Calculated properties

Within r²SCAN + harmonic transition-state theory, C hopping between interstitial positions in MoP (#187) (in the fastest direction, within the (001) plane) (remark: not checked against measurements; most of the impurity would be trapped at vacancies, so a measured diffusivity would be lower) is found to have a log₁₀[D(100 °C)/(m² s⁻¹)] of -21.1, a log₁₀[D(400 °C)/(m² s⁻¹)] of -14.7, a log₁₀[D(800 °C)/(m² s⁻¹)] of -11.7, an activation energy for diffusion from the Arrhenius slope at 400 °C of 1.07 eV and a log₁₀[D₀/(m² s⁻¹)] at 400 °C of -6.7.
H migration by the interstitial mechanism in Ta4N5 (I4/m) (no tunneling, in the fastest direction, nearly isotropic) was studied in PBEsol + harmonic transition-state theory on rescaled r²SCAN geometries and vibrations (remark: not checked against measurements), where its log₁₀[D(100 °C)/(m² s⁻¹)] equals -31.2, its log₁₀[D(400 °C)/(m² s⁻¹)] equals -19.8, its log₁₀[D(800 °C)/(m² s⁻¹)] equals -14.5, its activation energy for diffusion from the Arrhenius slope at 400 °C equals 1.91 eV and its log₁₀[D₀/(m² s⁻¹)] at 400 °C equals -5.5.
Within r²SCAN+rVV10 + harmonic transition-state theory on rescaled r²SCAN geometries and vibrations, B hopping between interstitial positions in Ta<sub>2</sub>AlC (#194) (at rest B takes a site of C and pushes that atom out, in the fastest direction, within the (001) plane) (remark: not checked against measurements; the lowest interstitial has a host atom off its site, which may take a high barrier to reach; in the undisturbed crystal it would dissolve less, bind to vacancies more strongly and perhaps move faster; most of the impurity would be trapped at vacancies, so a measured diffusivity would be lower; reaching this path from the most stable site may cost more) is found to have a log₁₀[D(100 °C)/(m² s⁻¹)] of -24.6, a log₁₀[D(400 °C)/(m² s⁻¹)] of -16.6, a log₁₀[D(800 °C)/(m² s⁻¹)] of -12.9, an activation energy for diffusion from the Arrhenius slope at 400 °C of 1.33 eV and a log₁₀[D₀/(m² s⁻¹)] at 400 °C of -6.7.
N hopping between interstitial positions in Ni<sub>2</sub>Al<sub>3</sub> (#164) (in the fastest direction, within the (001) plane) was studied in r²SCAN + harmonic transition-state theory (remark: not checked against measurements; the lowest interstitial has a host atom off its site, which may take a high barrier to reach; in the undisturbed crystal it would dissolve less, bind to vacancies more strongly and perhaps move faster; the barrier within one plane is at rougher settings; one hop wasn't confirmed by a DFT saddle, so a barrier may be higher; reaching this path from the most stable site may cost more), where its log₁₀[D(100 °C)/(m² s⁻¹)] equals -17.1, its log₁₀[D(400 °C)/(m² s⁻¹)] equals -13.0, its log₁₀[D(800 °C)/(m² s⁻¹)] equals -11.1, its activation energy for diffusion from the Arrhenius slope at 400 °C equals 0.68 eV and its log₁₀[D₀/(m² s⁻¹)] at 400 °C equals -7.8.
an excess nitrogen atom in a-Ta<sub>50</sub>Si<sub>20</sub>N<sub>30</sub> (mean over cells, no tunneling) was studied in r²SCAN + harmonic transition-state theory (remark: not checked against measurements; the glass itself settled at a site, which makes this unsure; exchange with the host's own atoms wasn't searched, and may be easier; for H in metallic glasses such barriers are mostly above the measured ones; a learned potential made the glass; may be off by several orders of magnitude), where its common logarithm of the diffusion coefficient D (m² s⁻¹) at 25 °C equals -44.7, its common logarithm of the diffusion coefficient D (m² s⁻¹) at 100 °C equals -37.1 and its common logarithm of the diffusion coefficient D (m² s⁻¹) at 400 °C equals -23.4.
an excess oxygen atom in a-Pd<sub>80</sub>Si<sub>20</sub> (mean over cells, no tunneling) was studied in r²SCAN + harmonic transition-state theory (remark: not checked against measurements; for H in metallic glasses such barriers are mostly above the measured ones; a learned potential made the glass; may be off by several orders of magnitude), where its common logarithm of the diffusion coefficient D (m² s⁻¹) at 25 °C equals -31.1, its common logarithm of the diffusion coefficient D (m² s⁻¹) at 100 °C equals -26.2 and its common logarithm of the diffusion coefficient D (m² s⁻¹) at 400 °C equals -17.6.
Within r²SCAN+rVV10 + harmonic transition-state theory on rescaled r²SCAN geometries and vibrations, N migration by the interstitial mechanism in IrO2 (P42/mnm) (at rest N takes a site of O and pushes that atom out) (remark: not checked against measurements; most of the impurity would be trapped at vacancies, so a measured diffusivity would be lower) is found to have a log₁₀[D(100 °C)/(m² s⁻¹)] of -37.6, a log₁₀[D(400 °C)/(m² s⁻¹)] of -23.5, a log₁₀[D(800 °C)/(m² s⁻¹)] of -16.9, an activation energy for diffusion from the Arrhenius slope at 400 °C of 2.35 eV and a log₁₀[D₀/(m² s⁻¹)] at 400 °C of -5.9.
H hopping between interstitial positions in WSi<sub>2</sub> (#139) (no tunneling, in the slowest direction, along [001]) was studied in r²SCAN + harmonic transition-state theory (remark: not checked against measurements), where its log₁₀[D(100 °C)/(m² s⁻¹)] equals -15.2, its log₁₀[D(400 °C)/(m² s⁻¹)] equals -10.8, its log₁₀[D(800 °C)/(m² s⁻¹)] equals -8.8, its activation energy for diffusion from the Arrhenius slope at 400 °C equals 0.73 eV and its log₁₀[D₀/(m² s⁻¹)] at 400 °C equals -5.3.